Calculated properties

We ran PBEsol on HSE06 geometries on the point defect Gaᵢ in beta-Ga₂O₃ (charge +2, spin 1/2, about Cs symmetry, nucleus: Ga with 4 O at 1.82 to 2.13 Å and 1 Ga at 2.49 Å, part of the defect and with the most spin) (remark: this charge is never the stable one; the isotropic part lacks core polarization) and found that its Fermi contact term for ⁶⁹Ga is 1812 MHz and its b(⁶⁹Ga) (axial hf term, A∥ = a + 2b) is 50.5 MHz.
We ran DD-PBE0 on HSE06 geometries on gallium-site technetium in Ga1 In1 O4 Zn1 (P2/m) (Ga and Zn ordered in rows, charge +3, spin 1/2, about Cs symmetry, nucleus: Ga with 4 O at 1.84 to 1.91 Å, 3.3 Å from the atom with the most spin) (remark: the isotropic part lacks core polarization) and found that its Fermi contact term for ⁶⁹Ga is 29.6 MHz and its b(⁶⁹Ga) (axial hf term, A∥ = a + 2b) is 2.47 MHz.
We ran DD-PBE0 on HSE06 geometries on Na on Ga's site in wurtzite GaN (P63mc) (charge +1, spin 3/2, about C3v symmetry, nucleus: Ga with 4 N at 1.91 to 1.96 Å, 3.35 Å from the atom with the most spin, mean of 3 alike) (remark: the isotropic part lacks core polarization) and found that its Fermi contact term for ⁶⁹Ga is -15.3 MHz and its b(⁶⁹Ga) (axial hf term, A∥ = a + 2b) is 0.46 MHz.
We ran DD-PBE0 on HSE06 geometries on interstitial N in zinc-blende GaAs (F-43m) (charge 0, spin 1/2, about C2v symmetry, nucleus: Ga with 1 N at 1.92 Å and 3 As at 2.42 to 2.56 Å, 3.01 Å from the atom with the most spin, mean of 2 alike) (remark: the isotropic part lacks core polarization) and found that its Fermi contact term for ⁶⁹Ga is 150 MHz and its b(⁶⁹Ga) (axial hf term, A∥ = a + 2b) is 5.44 MHz.